Pb3SnSe2Te2 (Fmm2, orthorhombic)
functional: LDA
remark: doubtful: it includes the strain energy of another functional's geometry
energy of mixing from Pb2SeTe and Sn2SeTe in the Pmm2 structure: 4.514 meV/atom

PbSn3Se2Te2 (Fmm2, orthorhombic)
functional: HSE06
remark: doubtful: it includes the strain energy of another functional's geometry
energy of mixing from Pb2SeTe and Sn2SeTe in the Pmm2 structure: -5.667 meV/atom